Computed values

Formula & Symmetry & Case & observed & Theory & Remark & Result \\
\hline
Cd$_3$ZnS$_4$ & P-4m2 & $\mathrm{Hg_{Cd}}$ (site 2 of 2), site fraction 1/12 & - & HSE06 hybrid DFT & - & calculated largest energy gap near the Fermi level 2.120 eV; calculated energy of the lowest unoccupied state relative to the highest occupied state 2.120 eV \\
CsNaPbF$_6$ & P312 & $\mathrm{H_{i}}^{0}$, 27-atom simulation cell & - & DD-r²SCANH & doubtful & calculated largest energy gap near the Fermi level 4.800 eV \\
copper cadmium germanium sulfide & I-42m & $\mathrm{V_{Cd}}^{0}$, 32-atom simulation cell & undoped Cu2CdGeS4 (orthorhombic, Pmn21): band gap 2.05 eV & DFT-LDA & - & calculated largest energy gap near the Fermi level 0.599 eV; calculated energy of the lowest unoccupied state relative to the highest occupied state 0.000 eV \\
CrV$_2$MoO$_6$ & R3 & $\mathrm{In_{Mo}}$, site fraction 1/4 & - & HSE06 hybrid DFT & not the ground state; doubtful & calculated largest energy gap near the Fermi level 1.944 eV; calculated energy of the lowest unoccupied state relative to the highest occupied state 1.944 eV; total spin magnetic moment of the cell 19 Bohr magnetons; largest single-site spin moment (m$_{max}$) 2.831 Bohr magnetons \\